rev-vdW-DF2 gives the band of the bend of OH bonded to Si (the higher in wavenumber of 2 such; one mode per cell) at the reacting site after the step Mg-O-H* + Hf(NMe2)4 → Mg-O-Hf(NMe2)3* + HNMe2 (earlier: MgCp2 binds at O-H and loses Cp as CpH, then H2O replaces the grafted group's Cp with OH, releasing CpH) on α-cristobalite SiO2(101) with 4.9 single silanols per nm² (1.6 nm² cell) (remark: not checked against measurements; the product may have lower forms) an infrared band strength per cell for out-of-plane polarisation of 21 km/mol.
rev-vdW-DF2 predicts that the band of the N-C stretch of CH2 bonded to C and N (mixed with the rock of CH3 bonded to C; the 2nd highest in wavenumber of 4 such; one mode per cell) at the reacting site after the step Hf(NEtMe)4 → Hf(NEtMe)3* + NEtMe* on clean (0001) surface of the β polymorph of Si3N4 (1.5 nm² cell) (remark: not checked against measurements; the product may have lower forms) has an infrared band strength per cell for out-of-plane polarisation of 0.6 km/mol.
r2SCAN+rVV10 gives the band of the symmetric C-H stretch of CH3 bonded to Si (3 modes per cell) at the reacting site after the step O-H* + SiMe3(NMe2) → O-SiMe3* + HNMe2 on Si(111), with one OH on each top Si atom (1.2 nm² cell) (remark: not checked against measurements; an idealized termination; the product may have lower forms) an infrared band strength per cell for out-of-plane polarisation of 11 km/mol.